Crystal, Symmetry, Case, Theory, Remark, Energy relative to the I41md structure [meV/atom]
Hf1 O4 Pt1, Cmmm, Cmmm starting structure, sX-LDA, doubtful: it includes the strain energy of another functional's geometry, -18.85